First-principles data

| compound | space group | system | functional | remark | result |
|---|---|---|---|---|---|
| rutile SnO2 | P42/mnm | substitutional Ru on the Sn site, charge +1, spin 3/2, about D2h symmetry | PBEsol on HSE06 geometries | - | total spin-up minus spin-down population of the O atoms 1.05 electrons; total spin-up minus spin-down population of the Ru atoms 1.89 electrons; total spin-up minus spin-down population of the Sn atoms 0.06 electrons |
| ZrSiO4 | I41/amd | substitutional P on the Si site, charge state 0, total spin 1/2, point group approx. Cs | r2SCAN on HSE06 geometries | this charge is never the stable one | total spin-up minus spin-down population of the O atoms 0.19 electrons; total spin-up minus spin-down population of the P atoms 0.01 electrons; total spin-up minus spin-down population of the Si atoms 0.02 electrons; total spin-up minus spin-down population of the Zr atoms 0.78 electrons |
| cubic Y2O3 | Ia-3 | interstitial O complexed with interstitial O, spin-1/2 center with charge -1 and roughly C1 symmetry | r2SCAN on HSE06 geometries | this charge is never the stable one | total spin-up minus spin-down population of the O atoms 1.00 electrons; total spin-up minus spin-down population of the Y atoms 0.00 electrons |
| monoclinic ZrO2 | P21/c | substitutional Si on the Zr site complexed with an O-site vacancy, S = 1/2 center of charge -1 and roughly C1 symmetry, on the O site coordinated by 3 Zr at 2.09 Å on average | HSE06 hybrid DFT | - | total spin-up minus spin-down population of the O atoms 0.25 electrons; total spin-up minus spin-down population of the Si atoms 0.48 electrons; total spin-up minus spin-down population of the Zr atoms 0.27 electrons |